First-principles data

[rev-vdW-DF2//r²SCAN+rVV10] pristine W(110), reaction [C6H13S]* + Mo(CO)6 → [C6H13S]Mo(CO)5* + CO at a full inhibitor layer of hexanethiol (bound by HexSH → C6H13S* + ½ H2; 6.1 per nm²), 1.48 nm² supercell (remark: not checked against measurements; a higher saddle may lie on the way; from a constrained structure, not a true saddle; the top may be a constrained point on the way into the layer): ΔE‡ relative to the separated reactants = 2.64 eV
[transition-state theory on rev-vdW-DF2//r²SCAN+rVV10] bare Ru(0001), reaction [C5H7O2]* + Ru(tmm)(CO)3 → [C5H7O2]Ru(tmm)(CO)2* + CO (Ru(tmm)(CO)3 = tricarbonyl(trimethylenemethane)ruthenium) at a full inhibitor layer of acetylacetone (enol) (bound by Hacac → C5H7O2* + ½ H2; 2.5 per nm²), less one molecule per cell,, 1.57 nm² cell, gas at 10 Pa (remark: not checked against measurements; from a constrained structure, not a true saddle; the top may be a constrained point on the way into the layer; with estimated vibrations): log10[k(250 °C)/s⁻¹] for the adsorbed precursor state reacting = 4.9
[r²SCAN ΔSCF on r²SCAN+rVV10 geometries] α-cristobalite SiO2(101) with 4.9 Q³ silanols/nm², O atom (in a molecule with no bond to the surface; bonded to 2 H; accepting 2 H bonds from O, donating an H bond to O) of intact adsorbed H2O, 0.61 nm⁻² coverage (remark: not checked against measurements): XPS chemical shift of O 1s vs. O bonded to 2 H in H2O(g) = -0.10 eV, initial-state contribution to the O 1s core-level shift relative to O bonded to 2 H in gas-phase H2O = 1.35 eV, final-state contribution to the O 1s core-level shift relative to O bonded to 2 H in gas-phase H2O = -1.45 eV
[HSE06] gallium(III) nitride, (B(Ga) + B(Ga)) complex, charge +1, spin 1/2, about C1 symmetry, nucleus: Ga with 4 N at 1.91 to 2.01 Å, 2.01 Å from the atom with the most spin (remark: the isotropic part lacks core polarization): A_iso(⁶⁹Ga) = -89.0 MHz, dipolar hyperfine coupling T(⁶⁹Ga) (A∥ = A_iso + 2T) = -2.92 MHz
[B2GP-PLYP-D3(BJ)//ωB97X-D3(BJ)] reaction SeO2F(g) + e⁻ → SeOF⁻(g) + O(g) (remark: not checked against measurements): Eth (thermochemical, 0 K) = 0.65 eV
[PBE0-D3(BJ)] gaseous SiMe: μ = 1.25 D, highest occupied molecular orbital eigenvalue, ε_HOMO = -4.88 eV, calculated HOMO/LUMO gap, ΔEH-L = 2.26 eV, zero-point vibrational correction = 89.5 kJ mol⁻¹, S°_298 = 248 J/(mol K), strongest IR band position (harmonic) = 686 cm⁻¹
[optB88-vdW//r²SCAN+rVV10] pristine Mo(110), reaction MoOF4 → MoOF3* + F* at a full inhibitor layer of (dimethylamino)trimethylsilane (bound by SiMe3(NMe2) → SiC5H14N* + ½ H2; 2.0 per nm²), less one molecule per cell,, 1.54 nm² supercell (remark: not checked against measurements): reaction energy before product desorption, relative to the separated reactants = -4.17 eV
[r²SCAN ΔSCF on r²SCAN+rVV10 geometries] β-Si3N4(0001) with 6.0 F and 6.0 NH per nm², F atom (bonded to N of the surface) of reacted F2 (split into F (on N) and F (on Si)), 0.67 nm⁻² coverage (remark: not checked against measurements; other products may be lower; less sure, as electrons probably drifted into a level that the hole pulls down): F 1s BE shift (reference: F attached to F in F2 vapor) = -5.97 eV, final-state contribution to the F 1s core-level shift relative to F bonded to F in gas-phase F2 = -4.03 eV
[HSE06 on r²SCAN+rVV10 geometries] hexagonal wurtzite GaN containing scandium on 33.3% of cation sites, arranged as whole columns along [0001], lowest unconstrained ferroelectric switching pathway identified for 48 f.u., Ga32Sc16N48 supercell, zero external stress: calculated band gap (at the transition state) = 3.4 eV
[HSE06] polar orthorhombic hafnium dioxide (Pca2_1, orthorhombic), Li(Hf) (remark: this charge state isn't settled): d_min(Li–O), q = +3 = 1.79 Å, off-centre displacement of the Li atom at charge +3 = 0.62 Å
[HSE06 on r²SCAN geometries] a-InZnO (In:Zn = 1:3), O atom (bonded to 1 In and 3 Zn at 1.92 to 2.14 Å), pristine, quenched model 2 (remark: such values missed their lab check; a learned potential made the glass): oxygen-17 quadrupolar coupling C_Q = -2.40 MHz
[r2SCAN] a-InGaZnO (In:Ga:Zn = 1:3:6), Zn atom (bonded to 3 O; to 4 O without the defect; 2.34 Å from the defect) at an O vacancy (charge 0; the missing O was bonded to 1 Ga and 3 Zn; nearest metals Zn at 1.5 Å, Ga at 1.5 Å, Zn at 2.0 Å, Zn at 2.3 Å and Zn at 3.4 Å) (remark: such values missed their lab check; a learned potential made the glass): C_Q(⁶⁷Zn) = 54.1 MHz, η (EFG) = 0.28
[r²SCAN-D4//ωB97X-D3(BJ)] gas-phase electron-impact dissociative ionization NbO2 + e⁻ → O⁺ + NbO + 2e⁻ (remark: not checked against measurements): Eth (thermochemical, 0 K) = 20.32 eV
[r²SCAN+rVV10] pseudomorphically strained Pd thin film on an adsorbate-free ZrN(100) substrate, 3 monolayers: electron work function = 4.47 eV, shortest distance between the first layer and substrate N atoms = 2.09 Å, first-layer Bader charge per atom = -0.25 e, unsigned Hirshfeld spin moment per atom in the outermost layer = 0.26 μ_B, top-layer d-band center, εd − EF = -1.81 eV
[r²SCAN+rVV10//rev-vdW-DF2] the reaction ring-C6* → chain-C6* on Si-terminated TaSi2(10-12), chain-C6: a chain of bare carbon atoms, ring-C6: a ring of bare carbon atoms (remark: not checked against measurements; the surface itself rearranges): ΔrE for separately adsorbed species = -1.05 eV
[HSE06] wurtzite-structure ZnO containing 4.17 at.% sodium and 4.17 at.% indium relative to total cations, fully relaxed, single Zn44Na2In2O48 SQS (remark: not checked against measurements): cell length a = 3.277 Å, c-axis lattice parameter = 5.244 Å
[LDA] polar Pca2₁ phase of ZrO2 with 18.8 cat.% Tm and compensating vacancies on 4.69% of O sites, zero external stress, one Zr26Tm6O61 SQS supercell, one domain, index 1 for the long axis and 3 for the polar axis, pointing along P relative to fluorite (remark: not checked against measurements; the polar phase is strongly distorted): piezo coefficient d31 = 4.8 pm/V, piezo coefficient d32 = -2.3 pm/V, piezo coefficient d15 = 5.3 pm/V, piezo coefficient d24 = 9.2 pm/V
[LAK on r²SCAN geometries] Ga-doped SiGe (F-43m, 6.25% of Ge sites substituted, 1.5×10²¹ cm⁻³), neutral dopants arranged periodically in an ordered alloy, fixed undoped r2SCAN cell, without spin-orbit interaction (remark: not checked against measurements): ratio of doped to pristine band group velocity at the Fermi level, with supercell folding corrected for = 1, spectral weight of the unfolded band at the Fermi surface = 85 %, gallium admixture in the band at the Fermi energy = 8.1 %, projected weight of the undoped band on the atom to be replaced, at the Fermi surface = 3.7 %
[DD-r²SCAN] diamond cubic Si (Fd-3m), interstitial C next to interstitial H, net spin 1 μB at charge 0 and 0 μB at charge -1: ΔQ (0/-1) = 2.42 amu^½ Å, largest single-atom relaxation between charge states 0 and -1 = 0.32 Å
[ωB97M-V//ωB97X-D3(BJ)] the gas-phase dissociative ionization e⁻ + InEt(hmds) → In(hmds) + C2H5⁺ + 2 e⁻, hmds: bis(trimethylsilyl)amido (remark: not checked against measurements): Eth (thermochemical, 0 K) = 8.55 eV
[LAK on r²SCAN geometries] a-InGaZnO (In:Ga:Zn = 2:1:3), Zn atom (bonded to 4 O; to 3 O without the defect; 3.04 Å from the defect) at an O vacancy (charge 0; the missing O was bonded to 2 In, 1 Ga and 1 Zn; nearest metals In at 1.9 Å, In at 2.2 Å, Ga at 2.4 Å, Zn at 3.0 Å and Zn at 3.4 Å) (remark: such values missed their lab check; a learned potential made the glass; includes a lasting rearrangement of the glass): C_Q(⁶⁷Zn) = -28.3 MHz
[r²SCAN+rVV10] (2×1) Ge(100) with one hydrogen atom chemisorbed on each atom of the surface dimers, etch step (*Ge)2(*GeH)GeH + HBr(g) → (*Ge)2GeHBr + *GeH2 (HBr breaking the Ge-Ge dimer bond), 1.28 nm² surface cell: Ge-Br distance at the transition state (a bond that the reaction forms) = 3.37 Å, Ge-H distance at the transition state (a bond that the reaction forms) = 1.79 Å, scissile Br–H bond length in the transition structure = 2.10 Å, TS bond distance of the Ge–Ge bond cleaved in the reaction = 3.08 Å, lower bound on the imaginary frequency of the transition state = 544 cm⁻¹
[r²SCAN-D4//ωB97X-D3(BJ)] dissociation of an isolated CHClBr2 molecule into CHBr2 and Cl⁻ upon capture of a free electron (remark: not checked against measurements): Eth (thermochemical, 0 K) = -0.55 eV
[B3LYP-D4/C-PCM] the first transition state in the aqueous cleavage of the Ge-Ge bond of GeH(GeH3)(SiH3)-GeH3 (a cluster model of SiGe) by water, 3 further explicit waters, in pure water, direct path with no adduct; at this point: 2 Ge-O bonds form and Ge-Ge breaks: Ge–Ge distance to the leaving group = 3.991 Å, absolute value of the imaginary frequency = 48 cm⁻¹
[ωB97M-V//ωB97X-D3(BJ)] gaseous SiMe(OMe)2, name: dimethoxo(methyl)silicon (remark: not checked against measurements): ionisation energy (vertical) = 7.27 eV, AIE = 5.80 eV, VEA = 0.50 eV, electron affinity E(optimized neutral) − E(optimized anion) = 1.24 eV, anion vertical detachment energy = 1.94 eV
[HSE06] cubic diamond (carbon), H(i), most stable configuration of each charge state: formation energy relative to the unstrained crystal at -1.5% hydrostatic volume strain, defect charge 0 = 217 meV, formation energy relative to the unstrained crystal at +1.5% hydrostatic volume strain, defect charge 0 = -213 meV, formation energy relative to the unstrained crystal at -2% biaxial strain in the (001) plane, most stable orientation, defect charge 0 = 504 meV, formation energy relative to the unstrained crystal at +2% biaxial strain in the (001) plane, most stable orientation, defect charge 0 = -504 meV, formation energy at -1% strain under [110] uniaxial stress relative to the unstrained crystal, charge state 0, energetically most favourable orientation = 17 meV, formation energy at +1% strain under [110] uniaxial stress relative to the unstrained crystal, charge state 0, energetically most favourable orientation = -234 meV
[r²SCAN+rVV10] Mo_2/TiN(100) (clean surface), lowest-energy structure found, unreacted with the surface (remark: this method missed its lab check): cluster binding energy per atom vs. separated adatoms on the surface (positive = bound) = 1.15 eV, reaction energy for cluster(N) → cluster(N−1) + isolated adatom, all adsorbed = 2.30 eV, energy per atom relative to the bulk metal = 2.85 eV, Eb = (E_slab + n E_atom − E_cluster/slab)/n = 3.14 eV
[r²SCAN+rVV10] SiH2Cl2 adsorbed on fluorinated anatase TiO2(101), with 5.2 terminal F and 5.2 bridging F per nm², coverage 0.86 × 10¹⁴ cm⁻², molecular state (remark: not checked against measurements): adsorption energy E_ads (negative = exothermic) = -0.35 eV
[HSE06 on r²SCAN geometries] a-InGaZnO4, O atom (bonded to 1 Ga and 2 Zn; to 1 In, 1 Ga and 2 Zn without the defect; 2.76 Å from the defect) at interstitial H (charge -1; as a hydroxyl; nearest metals Zn at 2.3 Å, Ga at 2.5 Å, Zn at 2.8 Å, Ga at 2.9 Å and Ga at 3.2 Å) (remark: such values missed their lab check; a learned potential made the glass; it may ionize in a larger cell; metals trap two of the electrons, and in HSE06 such forms are almost never as stable as charge +1; includes a lasting rearrangement of the glass; the sign means little, as η is near 1): oxygen-17 quadrupolar coupling C_Q = 5.75 MHz
[RPBE//rev-vdW-DF2] SiH3SiH2SiH2 adsorbed on Si-terminated CoSi2(111) precovered with 6.3 CH2CHCH2 per nm², 1.12 nm² cell (remark: the same calculation in rev-vdW-DF2 missed its lab check on clean surfaces; the surface itself rearranges; the layer rearranges into a higher form than its reference, and a lower one may exist; an adsorbed state may be short-lived; a pose with a barely broken bond is lower; the search may have missed a lower arrangement of the layer): adsorption energy relative to that on the clean surface (positive = destabilized) = 2.56 eV
[RPBE//rev-vdW-DF2] reaction Rh(MeCp)(chd)(g) → Rh(s) + chd(g) + cyclo[C(CH2)CHCHCHCH](g) + 1/2 H2(g), chd: 1,3-cyclohexadiene (remark: this method missed its lab check, putting depositions too far uphill): ΔE_rxn (electronic) = 1.11 eV, reaction free energy ΔG(T = 200 °C, pi = 1 bar for each gas) = -0.22 eV, reaction free energy ΔG(T = 300 °C, pi = 1 bar for each gas) = -0.46 eV, reaction free energy ΔG(T = 400 °C, pi = 1 bar for each gas) = -0.69 eV
[RPBE on r²SCAN geometries] pentatitanium trisilicide (P6_3/mcm, hexagonal), vacancy-mediated migration of ruthenium, occupying the Ti lattice site, associated with a missing Ti atom (remark: the same calculation in r2SCAN missed its lab check): activation energy for diffusion with a frozen-in vacancy concentration = 2.67 eV